Computed values

Q: What does r²SCAN give for Ca1 O6 Pt2 [P3̄1m]?
A: The magnetisation μ_0M is 0.20 T and the spin polarisation at the Fermi level is -99 %.

Q: What does r²SCAN give for Al1 Ni14 V1 [P4/mmm]?
A: The magnetisation μ_0M is 0.44 T and the spin polarisation at the Fermi level is -76 %.